ScB2(11-20) [P6/mmm]/SrMoO4(001) [I41/a] stack by r2SCAN+rVV10 (remark: this method failed a lab check: work of separation) => interfacial work of separation 1.68 J/m²
InF3(0001) [R-3c]/SiO2(101) [P41212] stack by r2SCAN+rVV10 => shortest film–substrate distance 1.58 angstrom, interface dipole potential -2.87 eV
ZrRu2/4H-SiC(000-1) contact by r2SCAN with HSE06 band edges (remark: this method failed its lab check) => Ec − EF at the interface 1.49 eV, EF − Ev at the interface 1.64 eV
PdSn/BP(001) contact by r2SCAN with HSE06 band edges (remark: this method failed its lab check) => Ec − EF at the interface 1.28 eV, EF − Ev at the interface 0.67 eV
film of crystalline HfScN2 on ZrO2, with 7 interfacial O atoms per nm² by r²SCAN (remark: a learned potential made the glass; this method failed its lab check) => effective metal work function 5.718 eV
AlAs(110) [F-43m] with a Ge(110) [Fd-3m] overlayer by HSE (remark: this method missed its lab check) => conduction band offset (Ge relative to AlAs) -0.07 eV; vs experiment: the interface of Ge with AlAs: conduction band offset = 0.55 eV (AlAs's edge is the higher, 300 K)
crystalline Mo3Au on amorphous ZrO2 with 4.5 O/nm² between them by r²SCAN (remark: a learned potential made the glass) => electrode work function (WF) after interface cleavage 5.641 eV, unrelaxed work of separation 2.965 J/m²
Sr0.9Zn0.1O0.86N0.1 on top of 1L-WS2 by dielectric-dependent PBE0 (remark: a learned potential made the glass; this method failed its lab check) => computed insulator band gap 3.103 eV
Ge2Ta2O9 on top of GaN by r2SCAN with hybrid band edges (remark: a learned potential made the glass) => valence band offset (GaN relative to Ge2Ta2O9) 1.638 eV
PtBi/GaN(10-10) contact by r²SCAN => interfacial energy per unit area (γ_int) 1.44 J/m²
amorphous SiO2/largely crystalline HfO2 with an oxide layer of 50% Ge and 50% Sr, at 3.6×10¹⁴ cations/cm² by r2SCAN with HSE06's opening (remark: a learned potential made the glass; this method failed its lab check) => computed VBM-to-CBM gap of the slab 4.928 eV
CuSbS2(001) [Pnma]/Si3Ge(110) [P-4m2] [diamond structure (100)] stack by r2SCAN+rVV10 => shortest film–substrate distance 2.08 angstrom, interface dipole potential -0.10 eV